Computed values

At the PBE level, Ca2Sm2Ni4Si3 (space group Cmcm) shows a unit cell dimension a of 4.092 Å, a length of lattice vector b of 10.27 Å and a c lattice constant of 19.65 Å.
At the LDA level, tetragonal In3GaSe4 (space group I-42m) shows a mean atomic volume of 24.8 Å³/atom.
According to PBE+D3(BJ), SiO2 (space group P6222) (-3% biaxial strain in the (0001) plane, other dimensions held) has a total energy per atom referenced to zero strain of 19.86 meV per atom and an avg. in-plane stress (+ = tension) of -8.053 GPa.
According to LDA, trigonal TaWMoS6 (space group P3m1) (+0.75% (0001) biaxial strain) has a density of states within about 0.2 eV of the Fermi energy of 0.271 states/eV per atom.
According to PBEsol, tetragonal Fe2Ru2Ni (space group I4mm) has a density of 10.38 g/cm3, an average nearest-neighbour interatomic distance of 2.521 Å, a unit cell dimension a of 2.589 Å, a c lattice constant of 17.78 Å and an average distance from the Ru site to its 14 nearest neighbors of 2.738 Å.
At the PET-MAD-S 1.6 (machine-learned potential) level, rhombohedral YIn4N5 (space group R-3m) shows a mean atomic volume of 12.9 Å³/atom.
According to rev-vdW-DF2, tetragonal TeBr2 (space group P4_2/mnm) (under 2 GPa pressure) (remark: doubtful: the gap is so narrow that the bands may be inverted) has a CBM effective mass of 0.24 m₀.
According to PBEsol, rhombohedral LaFeO3 (space group R-3c) (alternating spin-up and spin-down (0001) planes) has a net magnetic moment μ of 0.00 μB per atom. When LaFeO3 (orthorhombic perovskite, Pnma) is measured, the saturation moment per atom is 0.0088 μB (single crystal, in a saturating field, weak ferromagnetic moment of canted antiferromagnet).